First-principles data

Formula  Method  Remark  Thermochemical threshold energy at 0 K [eV]
gas-phase dissociative ionization e⁻ + Nb(NtBu)(OH)2 → Nb(OH)2⁺ + NtBu + 2 e⁻  B2GP-PLYP-D3(BJ)//ωB97X-D3(BJ)  not checked against measurements  12.49
gas-phase dissociative ionization e⁻ + Hf(NH2)(NMe2) → Hf(NH2) + NMe2⁺ + 2 e⁻  ωB97M-V//ωB97X-D3(BJ)  not checked against measurements; a ground state's spin is unsure; the ion is taken intact, though it has a lower isomer  12.70